triclinic BaSrPbSi3O9 in P-1, no. 2 by hybrid DFT (HSE06) → theoretical smallest direct band-gap energy E_g,dir 5.63 eV, theoretical band gap with SOC 5.27 eV
rhombohedral SnSbSe3 in R3m, no. 160 by r2SCAN+rVV10 → formation energy from the elements -0.32 eV atom⁻¹
orthorhombic AlSbO4 (aluminium antimonate) in Cmm2, no. 35 by DFT (r2SCAN) → modulus of elasticity in shear 130 GPa, modulus of elasticity 327 GPa
monoclinic SrLa2Nb2WO12 in C2/c, no. 15 by DFT (r2SCAN) → theoretical band gap 4.46 eV
beta-metaboric acid, (102)-oriented surface by DFT (r2SCAN) → surface formation energy 0.23 J m⁻²
TlHf3S6 in P-3m1 by DFT (r2SCAN) → phonon-limited electrical resistivity at room temperature in the lowest-resistivity direction 104.07 micro-ohm cm
orthorhombic In2Sn3Bi2 in Pnnm, no. 58 by r2SCAN+rVV10 → width of the photon-energy range with indefinite permittivity 0.00 eV, C* value in CIELAB colour space 1, L* value 93, color coordinate a* 0.00, CIE b* 1, minimum plasma frequency over polarization directions 4.08 eV
rhombohedral Ti2B2C in R-3m, no. 166 by phonons alone in PBEsol, at 300 K → electronic mean free path ℓ at room temperature 44.1 nm
SrGa2As2O in R3m by r2SCANh (remark: without LO-TO splitting) → ω_max(Γ) 601 cm^-1
KLuMg6S8 in P-3m1, temperature: 300 by Boltzmann equation in PET-MAD, on a structure that the potential relaxed and DFT didn't → isotropic average of the lattice thermal conductivity κ_l at room temperature from MLP-based BTE calculations 9.86 W m⁻¹ K⁻¹, BTE-calculated κ_latt in the direction of easiest heat flow at room temperature (ML interatomic potential) 13.38 W m⁻¹ K⁻¹, Boltzmann-transport lattice thermal conductivity κ_l along the poorest-conducting direction at room temperature from a machine-learned force field 2.80 W m⁻¹ K⁻¹, κ_L,max/κ_L,min at room temperature (MLIP, BTE) 4.78, isotopically pure mean κ_L at room temperature (MLIP, BTE) 10.23 W m⁻¹ K⁻¹, avg. phonon linewidth/frequency (300 K, BTE, ML potential) 0.90 %
rhombohedral Ti2Pt15Sn3 in R-3m, no. 166 by linear response in PBEsol → λ_e-ph 0.16
TlBi3Te2I6 in C2, (110) surface by r2SCAN+rVV10 → surface formation energy 0.21 J m⁻²
Zr2S in P63/mmc by DFT (r2SCAN) → formation energy from the elements -1.16 eV atom⁻¹
NaTl2BiF6 in C2/c by DFT (r2SCAN) → theoretical density 7.10 g/cm^3, signed distance to the hull of all other phases (positive above) 19 meV per atom, energy of cohesion 3.67 eV atom⁻¹
tetragonal Zn2SnS2Cl4 in P-4m2, no. 115, gap: HSE06, wavelength: 299, thickness: 500 by r2SCAN+rVV10 with independent particles and HSE06's gap, where absorption reaches 1 per μm (remark: by direct transitions alone, 0.26 eV above the indirect gap) → threshold energy hν for an absorption coefficient of 1 per micron 2.99 eV
orthorhombic LuS2 in Pnma, no. 62, (201)-oriented surface, alternate slab termination by r2SCAN+rVV10 → surface formation energy 0.71 J m⁻²